Calculated properties

1. amorphous HfO₂ bearing 6.7 fluorine atoms per square nanometer, surface F atom (bonded to Hf, and to Hf of the adsorbate; 1.9 Å below the adsorbate-free surface's top heavy atom) beside intact adsorbed HfCp(NMe2)3, coverage 0.84 per nm²: HSE06 ΔSCF on r²SCAN+rVV10 geometries (remark: its lab check passed, but had no case like this; one small patch, and a learned potential made the glass; the surface is metastable, as it has a lower form) core-level F 1s binding energy (from the vacuum level of the adsorbate-free surface, calibrated to one measured line) 691.27 eV
2. amorphous hydrogenated silicon carbide (a-SiC:H) containing 42 at.% hydrogen (Si₄₀C₄₄H₆₀ model), reaction Si-CH3 + HBr → Si-Br + CH4 of one molecule with one Si-CH3 bond, at one 1.87 Å bond picked for a low transition state, with the attacked Si bonded to 1 H and 3 C, and the leaving C to 3 H and 1 Si at angles of 107°, 112° and 114° to the bond: PBE0-D3(BJ) on r²SCAN+rVV10 geometries (remark: the same calculation in r2SCAN+rVV10 missed its lab check on reaction energies; the glass is a bond-switching model) reaction energy (from the free gas and the empty glass, with the by-product removed to the gas, negative if favourable) -1.26 eV
3. dissociation of adsorbed CH₃CCHCCH₂ into CH₃CCHCCH* and H* on Al-terminated Ni₂Al₃(10-11): RPBE//rev-vdW-DF2 activation barrier from the adsorbed reactant 1.24 eV
4. (101) surface of α-cristobalite SiO₂ with a single-silanol density of 4.9 nm⁻², etch step (*O)2(*S)SiF + HF(g) + NH3(g) → (*O)2SiF2 + *SH + NH3(g) (HF breaking the Si-S back bond, with NH3 as the proton's relay; S in place of one of the site's O neighbours), 1.63 nm² cell: HSE06-D3(BJ)//r²SCAN+rVV10 with a CCSD(T) cluster correction (remark: r2SCAN+rVV10 missed its lab check on barriers) transition-state energy (relative to the separated reactants) -0.33 eV, reverse barrier (from the adsorbed products) 0.51 eV